Si(NH$_2$)$_2$(OH)-NHSiH$_3$ + H2O reaction in aqueous solution (Si–N cleavage, silicon nitride cluster model), 1 further explicit water, in pure water, associative path / LC-ωPBE-D3(BJ)/SMD//B3LYP-D4 (remark: this method missed its lab check; ωB97M-V's Si-N barriers are far below those from measured etch rates) / Gibbs energy barrier at 25 °C (largest rise from the reactants or any minimum reached first) 70.8 kJ/mol / log10 of the Eyring rate per bond in s⁻¹ (25 °C, in pure water) 0.4
HF$_2$⁻-induced splitting of Si(OH)$_2$F-OSi(OH)$_3$ (SiO$_2$ model cluster) at its Si–O bond under aqueous conditions, 3 additional explicit water molecules, 1 M etchant, associative mechanism / ωB97M-V/SMD//B3LYP-D4 (remark: this method missed its lab check) / gas-phase electronic part of the Gibbs energy barrier at 25 °C 81.1 kJ/mol / continuum solvation part of the Gibbs energy barrier at 25 °C -47.2 kJ/mol / zero-point part of the Gibbs energy barrier at 25 °C 4.0 kJ/mol / entropic (-TΔS) part of the Gibbs energy barrier at 25 °C 4.2 kJ/mol
Mg_i in amorphous ZrO$_2$, charge q = +2, average of all cells / DD-PBE0 on r2SCAN geometries (remark: not checked against measurements; a learned potential made the glass) / barrier to migrate 10 Å from its lowest site 3.09 eV
amorphous In-Ga-Zn-O (In:Ga:Zn = 2:1:3), Zn atom (bonded to 4 O at 1.95 to 2.02 Å), defect-free, melt-quenched sample 4 / DFT-r2SCAN (remark: such values missed their lab check; a learned potential made the glass) / quadrupole coupling C_Q of ⁶⁷Zn 13.4 MHz / field-gradient asymmetry η 0.70
wurtzite AlN with Zn on 16.7% of the cation sites and Hf on 16.7% of the cation sites, (0001) film at +1% biaxial strain, one quasi-random Al32Zn8Hf8N48 cell, lowest unconstrained path found for polarization reversal in 48 formula units / r2SCAN+rVV10 / volume per cation site (at the transition state) 22.81 Å³ / c/a ratio (at the transition state) 1.541 / calculated band gap (at the transition state) 2.25 eV
Ru(Me-amd)2(CO)2 adsorbed on Al-terminated RuAl(100) precovered with 13.6 H per nm², 1.61 nm² cell, Me-amd: N,N'-dimethylacetamidinate / optB88-vdW//rev-vdW-DF2 (remark: the same calculation in rev-vdW-DF2 missed its lab check on clean surfaces) / adsorption energy (negative if bound) -3.80 eV / change in adsorption energy from the clean surface (positive if weaker) -1.37 eV
cubic diamond (carbon), substitutional Au atom, charge -1, spin 1, about C3v symmetry, nucleus: Au with 6 C at 1.89 to 2.54 Å, part of the defect and with the most spin / DFT-HSE06 (remark: transition-metal guests' couplings missed their lab check; the orbital term is left out, and may be large) / principal ¹⁹⁷Au hyperfine value (smallest in size) -46.0 MHz / principal ¹⁹⁷Au hyperfine value (middle in size) -46.0 MHz / principal ¹⁹⁷Au hyperfine value (largest in size) -102 MHz / core-polarization part of the isotropic ¹⁹⁷Au hyperfine coupling -18.7 MHz
pristine (10-10) face of AlN, ordered monolayer of the phosphonic acid C12H27O3P (R-PO(OH)2 → RPO3H* + H*, R = dodecyl, H* on a surface anion) / rev-vdW-DF2 (remark: this kind of calculation missed its lab check; at one density or more, protons moved, so the layer isn't quite the equation's product; at one density or more, the molecules pull a cation off the surface, and may etch it) / packing density with the lowest energy per molecule (out of 2.59, 3.24 and 4.32) 3.24 molecules/nm²
Se_S substitution with a neighbouring V_S on the far side of free-standing 1L 2H-MoS$_2$ / DFT-HSE06 (remark: a lower bound, as the guest's own compounds aren't counted; not checked against measurements) / formation energy when neutral (Mo-rich, with Se from solid Se) 0.38 eV / formation energy when neutral (S-rich, with Se from solid Se) 3.31 eV
earliest first-order saddle point in the aqueous HF cleavage of the Si-Si linkage of SiF$_3$-SiH(SiH$_3$)$_2$, a cluster representing silicon, 3 further explicit waters, etchant at 1 mol/L, associative path; at this point: Si-F forms and H transfer / B3LYP-D4/C-PCM / Si-Si distance (bond to the leaving group) 2.321 Å / magnitude of the imaginary frequency 57 cm-1 / Si-F distance (forming bond) 2.575 Å / angle between the forming bond and the bond to the leaving group 75 degrees
the reactant complex of the gas-phase oxidative addition IrH(CO)3 + CH3CH2I → IrH(C2H5)I(CO)3, singlet / r2SCAN-D4//ωB97X-D3(BJ) (remark: not checked against measurements) / enthalpy at 298 K relative to the separated reactants -42.4 kJ/mol
N vacancy near the interface of Si$_3$N$_4$ on the polar faces of Al$_{0.25}$Ga$_{0.75}$N, 1.2 Å on the a-Si$_3$N$_4$ side of interface 1, Al$_{0.25}$Ga$_{0.75}$N(0001) metal face / DFT-HSE06 (remark: one site in one model; this method missed its lab check) / transition level above valence band of Al0.25Ga0.75N (+3/+1) 1.03 eV / transition level above valence band of Al0.25Ga0.75N (+1/0) 2.93 eV / transition level above valence band of Al0.25Ga0.75N (0/-1) 3.15 eV